Computed values

With PW91, we obtain for intermetallic Pt2NiCu9 (space group No. 123) (-3% biaxial strain in the (110) plane, other dimensions held) (remark: doubtful) a density of electronic states g(E) within roughly 0.4 eV on either side of the Fermi level of 0.438 states/eV per atom.
Calculations on ilmenite-type TiNiO3 with PBEsol yield an enthalpy of formation of -2.16 eV per atom. In experiments on TiNiO3 (R-3), the formation enthalpy is -287.35 kcal/mol (298 K).
With PW91, we obtain for intermetallic FeCoPtNi (space group No. 47) (+0.8% biaxial strain in the (001) plane) a density of electronic states g(E) within roughly 0.2 eV on either side of the Fermi level of 0.712 states/eV per atom, a mean carrier speed at the Fermi energy of 3.370 10⁵ m/s, a spin polarization around the Fermi energy of -49.98 %, a largest on-site spin moment of 2.941 μ_B, an E_strained − E_unstrained of 1.819 meV per atom and a ⟨σ∥⟩ (tension positive) of 2.801 GPa.
With MACE-MPA-0 (machine-learned potential), we obtain for Li6O2ClBr (space group No. 123) (+3.6% uniaxial strain along [001]) (remark: without LO-TO splitting) a highest optical phonon frequency at Γ of 525 cm-1.
With PBEsol, we obtain for gallium aluminum selenide (Ga3AlSe6) (space group No. 146) an average volume per atom of 21.1 Å³/atom.
With PBEsol, we obtain for cobalt nickel silicide (CoNiSi4) (space group No. 123) a lattice parameter a of 3.784 Å, a lattice constant c of 5.333 Å, a volumetric mass density of 5.000 g/cm^3 and a mean distance to the closest neighbouring atom of 2.307 Å.
With PBE, we obtain for TeCr3O8 (space group No. 6) a density of electronic states g(E) within roughly 0.4 eV on either side of the Fermi level of 0.320 states/eV per atom, a spin polarization around the Fermi energy of 92.41 % and a largest on-site spin moment of 1.892 μ_B.
With PBEsol, we obtain for hafnium zirconium titanium nitride (HfZrTiN3) (space group No. 12) a density of electronic states g(E) within roughly 0.4 eV on either side of the Fermi level of 0.308 states/eV per atom.